First-principles data

| Crystal | Case | Functional | Remark | Relative enthalpy ΔH at 298 K (isolated reactants taken as zero) [kJ mol⁻¹] |
|---|---|---|---|---|
| reactant complex of the gas-phase reaction Al(CH3CH(CH3)O)(CH3)2 + B(OH)(OSiH3)2 → Al(OB(OSiH3)2)(CH3CH(CH3)O)(CH3) + CH4 | singlet; second reactant: a molecular model of boron's hydroxyl; surface modeled: silica | PW6B95-D3(BJ)//ωB97X-D3(BJ) | not checked against measurements | -121.3 |
| pre-reaction complex in the gas-phase reaction of MoCl5 with SiH(OSiH3)3 to give Mo(Si(OSiH3)3)Cl4 and HCl | doublet; second reactant: a molecular model of a hydride; surface modeled: silica | r2SCAN-D4//ωB97X-D3(BJ) | not checked against measurements | -36.2 |
| product complex of the gas-phase protolysis Ir(MeCp)(cod) + HI → Ir(cod)I + MeCpH | singlet; MeCpH: 1-methylcyclopentadiene, cod: 1,5-cyclooctadiene | PBE0-D3(BJ)//ωB97X-D3(BJ) | not checked against measurements | -60.1 |
| the reactant complex of the gas-phase oxidative addition Co(CO)2(NO) + HCl → CoHCl(CO)2(NO) | singlet | PBE0-D3(BJ)//ωB97X-D3(BJ) | not checked against measurements; spin-contaminated | 12.4 |
| entrance-channel complex of the gas-phase Ni(CO)3 + CH3OH → NiH(CH3O)(CO)3 oxidative addition | 2S+1 = 1 | PBE0-D3(BJ)//ωB97X-D3(BJ) | not checked against measurements | -25.4 |
| the reactant complex of the gas-phase protolysis WH2Cp2 + HCl → WHCp2Cl + H2 | singlet | r2SCAN-D4//ωB97X-D3(BJ) | not checked against measurements | -37.3 |
| the reactant complex of the gas-phase reaction Si(CH3)3(N(CH3)2) + Si(OH)(CH3)(OSiH3)2 → Si(CH3)(OSiH3)2(OSi(CH3)3) + HN(CH3)2 | singlet; second reactant: a molecular model of a silanol beside a methyl; surface modeled: a low-k organosilicate | r2SCAN-D4//ωB97X-D3(BJ) | not checked against measurements | -50.9 |
| the reactant complex of the gas-phase insertion WH2Cp2 + SiH2 → WH(SiH3)Cp2 | singlet | PBE0-D3(BJ)//ωB97X-D3(BJ) | not checked against measurements | -117.1 |
| reactant complex of the gas-phase protolysis Rh(C2H4)2(acac) + HCOOH → Rh(C2H4)2(HCOO) + Hacac | singlet; Hacac: acetylacetone (enol), acac: acetylacetonate | PW6B95-D3(BJ)//ωB97X-D3(BJ) | not checked against measurements | -34.2 |
| the reactant complex of the gas-phase insertion NbH3Cp2 + SiH2 → NbH2(SiH3)Cp2 | singlet | PW6B95-D3(BJ)//ωB97X-D3(BJ) | not checked against measurements | -117.1 |
| reactant adduct in the vapor-phase ligand-exchange step TaF5 + Al(C2H5)3 → Ta(C2H5)F4 + Al(C2H5)2F | 2S+1 = 1 | ωB97M-V//ωB97X-D3(BJ) | not checked against measurements | -50.1 |
| product complex of the gas-phase silylation Rh(hfac)(CO)2 + SiH4 → Rh(SiH3)(CO)2 + Hhfac | singlet; Hhfac: hexafluoroacetylacetone (enol), hfac: hexafluoroacetylacetonate | r2SCAN-D4//ωB97X-D3(BJ) | not checked against measurements | 30.7 |
| intermediate of the gas-phase ligand exchange Ni(EtCp)2 + AlH3 → NiH(EtCp) + AlH2(EtCp) | spin multiplicity 3, containing both old and new bonds | PW6B95-D3(BJ)//ωB97X-D3(BJ) | not checked against measurements | -69.1 |
| reactant complex of the gas-phase abstraction Al(CH3CH(CH3)O)(CH3)2 + OH → Al(CH3C(CH3)O)(CH3)2 + H2O | calculated as a doublet | r2SCAN-D4//ωB97X-D3(BJ) | not checked against measurements | -231.4 |
| reactant adduct in the vapor-phase ligand-exchange step TaI5 + Al(C2H5)3 → Ta(C2H5)I4 + Al(C2H5)2I | 2S+1 = 1 | ωB97M-V//ωB97X-D3(BJ) | not checked against measurements | -40.0 |
| prereaction complex for the ligand exchange HfI4(g) + SiH3N(CH3)2(g) → Hf(N(CH3)2)I3(g) + SiH3I(g) | 2S+1 = 1 | PW6B95-D3(BJ)//ωB97X-D3(BJ) | not checked against measurements | -62.2 |
| reactant complex (RC) for the abstraction RhCl(CO)2(g) + H(g) → Rh(CO)2(g) + HCl(g) | calculated as a doublet | PBE0-D3(BJ)//ωB97X-D3(BJ) | not checked against measurements | -158.1 |
| intermediate of the gas-phase ligand exchange Ir(acac)(cod) + BH3 → IrH(cod) + BH2OC(CH3)(CHC(CH3)(O)) | singlet, with both the old and the new bonds; acac: acetylacetonate, cod: 1,5-cyclooctadiene | PW6B95-D3(BJ)//ωB97X-D3(BJ) | not checked against measurements | -94.6 |
| the reactant complex of the gas-phase abstraction Cu(iPr-amd) + H → Cu(CH3CH(CH2)NC(CH3)NCH(CH3)CH3) + H2 | doublet; iPr-amd: N,N'-diisopropylacetamidinate | PBE0-D3(BJ)//ωB97X-D3(BJ) | not checked against measurements | -191.8 |
| intermediate complex in the ligand exchange WOF4 + BH3 → WH(O)F3 + BH2F in the gas phase | singlet, both breaking and forming bonds present | PW6B95-D3(BJ)//ωB97X-D3(BJ) (ωB97X-V for some structures) | not checked against measurements | -51.0 |
| reactant complex of the gas-phase reaction Ru(cyclo[CHCHCHCHN])(EtCp) + Si(NH2)4 → Ru(EtCp)(NH2) + Si(NH2)3(cyclo[NCHCHCHCH]) | singlet; second reactant: a molecular model of an amino group; surface modeled: silicon nitride | PW6B95-D3(BJ)//ωB97X-D3(BJ) | not checked against measurements | -26.9 |
| reactant adduct in the vapor-phase ligand-exchange step AlF3 + SiH2Cl2 → AlClF2 + SiH2ClF | 2S+1 = 1 | PW6B95-D3(BJ)//ωB97X-D3(BJ) | not checked against measurements | -60.3 |
| reactant adduct in the vapor-phase ligand-exchange step SiCl(CH3)3 + AlH3 → SiHCl(CH3)2 + AlH2(CH3) | 2S+1 = 1 | r2SCAN-D4//ωB97X-D3(BJ) | not checked against measurements | -49.0 |
| the reactant complex of the gas-phase ligand exchange NbBr5 + Al(CH3)3 → Nb(CH3)Br4 + Al(CH3)2Br | singlet | PW6B95-D3(BJ)//ωB97X-D3(BJ) | not checked against measurements | -32.8 |
| prereaction complex for gas-phase formation of WO(HCOO)Cl3 and HCl from WOCl4 and HCOOH by protonolysis | 2S+1 = 1 | PW6B95-D3(BJ)//ωB97X-D3(BJ) | not checked against measurements | -65.2 |
| the product complex of the gas-phase ligand exchange ReF6 + Al(CH3)3 → Re(CH3)F5 + Al(CH3)2F | doublet | ωB97M-V//ωB97X-D3(BJ) | not checked against measurements; strong spin-orbit coupling is left out | -212.0 |
| initial complex formed between TaF5 and SiF2 in the gas phase en route to the insertion product Ta(SiF3)F4 | 2S+1 = 1 | r2SCAN-D4//ωB97X-D3(BJ) | not checked against measurements | -63.8 |
| reactant complex of the gas-phase ligand exchange CoCp2 + AlH3 → CoHCp + AlH2Cp | calculated as a doublet | ωB97M-V//ωB97X-D3(BJ) | not checked against measurements | -20.8 |
| intermediate complex in the ligand exchange Al(CH3)3 + BH3 → AlH(CH3)2 + BH2CH3 in the gas phase | singlet, both breaking and forming bonds present | PBE0-D3(BJ)//ωB97X-D3(BJ) | not checked against measurements | -152.3 |
| reactant adduct in the vapor-phase ligand-exchange step ScBr3 + Al(CH3)3 → Sc(CH3)Br2 + Al(CH3)2Br | 2S+1 = 1 | r2SCAN-D4//ωB97X-D3(BJ) | not checked against measurements | -84.0 |
| product complex of the gas-phase protolysis CoCp2 + N2H4 → Co(NH2NH)Cp + CpH | calculated as a doublet | PW6B95-D3(BJ)//ωB97X-D3(BJ) | not checked against measurements | 79.6 |
| product complex of the gas-phase protolysis Pt(acac)2 + HI → Pt(acac)I + Hacac | singlet; Hacac: acetylacetone (enol), acac: acetylacetonate | ωB97M-V//ωB97X-D3(BJ) | not checked against measurements | -69.7 |